DFT results

At the RPBE ΔSCF on r²SCAN+rVV10 geometries level, a surface Ti atom (bonded to 8 Si, and to O of the adsorbate; level with the adsorbate-free surface's top heavy atom; one of 2 alike) beside intact adsorbed SO2 on pristine C54 TiSi$_{2}$(001) (surface coverage 0.64 nm⁻²) (remark: its lab check passed, but had no case like this; the thin slab distorts; the surface is metastable, as it has a lower form; its calibration, in a metal, may not carry over; at best metastable, as a reacted form is lower) shows a Ti 2p3/2 core-level binding energy (CLBE, Fermi-level reference, aligned to one measured peak) of 453.90 eV.